Calculations on the reaction cyclo[C(C(CH3)2)CH(O)CHC(CH2)CHCH]* + O* → cyclo[C(C(CH2)(CH3))CH(O)CHC(CH2)CHCH]* + OH* on Ru(0001) with RPBE//rev-vdW-DF2 yield an activation barrier from the separately adsorbed reactants of 1.11 eV.
Calculations on Mo(OH)F4* + H* -> MoF4* + H2O* on Mo (110) with RPBE//rev-vdW-DF2 (remark: a lower path, on which other bonds change too, may exist) yield an activation barrier from the separately adsorbed reactants of 1.75 eV.
With rev-vdW-DF2, we obtain for the reaction Rh(MeCp)(chd)* + O* → Rh(chd)* + cyclo[C(CH3)(O)CHCHCHCH]* on Rh(211) (chd: 1,3-cyclohexadiene) (remark: this method missed its lab check; the barrier may be too low, as DFT didn't follow the whole path; only an estimate, as no saddle converged) an activation barrier from the separately adsorbed reactants of 1.16 eV.
Calculations on the reaction cyclo[C(CH2)CHCHCHCH]* + O* → cyclo[C(CH)CHCHCHCH]* + OH* on Ir(211) with rev-vdW-DF2 (remark: this method missed its lab check) yield an activation barrier from the separately adsorbed reactants of 1.67 eV.
Calculations on the reaction TiBr4* + Si* → TiBr3* + SiBr* on Si/Ti-terminated C54-TiSi2(131) (axes a < b < c) with r2SCAN+rVV10//rev-vdW-DF2 (remark: the same calculation in rev-vdW-DF2 missed its lab check) yield an activation barrier from the separately adsorbed reactants of 1.11 eV.
Calculations on the reaction step from AlH3Cl* and WCl4* to WHCl4* and AlH2Cl* on the W(110) facet with r2SCAN+rVV10//rev-vdW-DF2 (remark: the same calculation in rev-vdW-DF2 missed its lab check; only an estimate, as no saddle converged) yield an activation barrier from the separately adsorbed reactants of 0.72 eV.